Computed values

| formula | theory | remark | mean Born charge (Al) [e] | mean Born charge (Hf) [e] | mean Born charge (La) [e] | mean Born charge (O) [e] |
|---|---|---|---|---|---|---|
| a-LaHfAlOx (La:Hf:Al = 37:34:29) | r2SCAN+rVV10 | a learned potential made the glass | 2.80 | 4.73 | 4.11 | -2.36 |